| crystal | space group | system | method | result |
|---|---|---|---|---|
| WRhCu₄ | F4̄3m | - | DFT-PBEsol | mean density of states in a window of roughly ±0.2 eV centred on EF 0.626 states/eV per atom; modulus of rigidity (Hill average) 99.17 GPa; Hill-averaged Young's modulus 260.8 GPa; C11 379.8 GPa; C12 162.5 GPa; C44 93.30 GPa |
| Ti₄InSiN₂ | P6̄m2 | - | DFT-PBEsol | mean density of states in a window of roughly ±0.2 eV centred on EF 0.517 states/eV per atom; modulus of rigidity (Hill average) 97.62 GPa; Hill-averaged Young's modulus 245.9 GPa; C11 274.1 GPa; C12 98.14 GPa; C13 126.1 GPa |
| Y2Pt2Zn | Immm | - | DFT (r2SCAN) | mean density of states in a window of roughly ±0.2 eV centred on EF 0.608 states/eV per atom; orientationally averaged unscreened plasma frequency 4.251 eV; directionally averaged resistivity–mean free path product 15.16 10⁻¹⁶ Ω m² |
| Zr₃Ga | Pm3̄n | at the lattice parameters of Ti₃Ga | DFT (LDA) | mean density of states in a window of roughly ±0.2 eV centred on EF 0.900 states/eV per atom |
| SrLa₂Se₃ | P3̄m1 | - | WC | mean density of states in a window of roughly ±0.2 eV centred on EF 0.454 states/eV per atom |
| Sc2Ni2Te | P-6m2 | on the lattice of Y2Ni2Te | hybrid DFT (HSE06) | mean density of states in a window of roughly ±0.2 eV centred on EF 0.552 states/eV per atom; spin polarization around the Fermi energy 27.64 %; largest atomic spin magnetic moment 0.628 μB |
| HfGa₂ | Cmcm | - | hybrid DFT (HSE06) | mean density of states in a window of roughly ±0.2 eV centred on EF 0.402 states/eV per atom |
| Sc₄As₃Te | Cmmm | - | DFT-PBEsol | mean density of states in a window of roughly ±0.2 eV centred on EF 0.274 states/eV per atom; modulus of rigidity (Hill average) 55.47 GPa; Hill-averaged Young's modulus 137.3 GPa; Poisson's ratio from the Hill-averaged bulk and shear moduli 0.238; longitudinal sound velocity vl (polycrystalline) 5.526 km s⁻¹; speed of sound (shear waves, polycrystal) 3.240 km s⁻¹ |